La3Tl3SeS2Te3 (Cm) / rVV10 / conduction-band effective mass: 0.94 m_0
LaIBr2 (Cmc21) / rVV10 / conduction-band effective mass: 1.92 m_0
monoclinic ScYGeO<sub>5</sub> (C2/c, no. 15) / WC / conduction-band effective mass: 0.45 m_0
Li2InScSe3S (P1) / DFT (r2SCAN) / conduction-band effective mass: 0.80 m_0
hexagonal BeCsSb (P-6m2, no. 187) / DFT-PBEsol (remark: doubtful) / conduction-band effective mass: 0.37 m_0
hexagonal CdCaOSe (P6<sub>3</sub>mc, no. 186) / PBEsol+D3 / conduction-band effective mass: 0.18 m_0
monoclinic Li<sub>5</sub>HBr<sub>3</sub>F (Cm, no. 8) / DFT (r2SCAN) (remark: doubtful) / conduction-band effective mass: 1.18 m_0
monoclinic CaSr<sub>2</sub>BaTe<sub>4</sub> (P2/m, no. 10) / DFT (r2SCAN) (remark: doubtful) / conduction-band effective mass: 0.37 m_0